With r2SCAN, we obtain for ScTa2S4 (space group Imm2) an average volume of scandium atoms by Bader partitioning of 12.3 Å3, an average volume of tantalum atoms by Bader partitioning of 13.5 Å3 and an average volume of sulfur atoms by Bader partitioning of 22.3 Å3.
Calculations on SrLa2Mn6Ge6 (space group I4/mmm) with r2SCAN yield an average volume of strontium atoms by Bader partitioning of 18.8 Å3, an average volume of lanthanum atoms by Bader partitioning of 22.3 Å3, an average volume of manganese atoms by Bader partitioning of 14.9 Å3 and an average volume of germanium atoms by Bader partitioning of 24.3 Å3.